First-principles data

## PbGe3S2Se2 in Imm2
optB88-vdW results
cell volume per atom: 24.7 Å³ per atom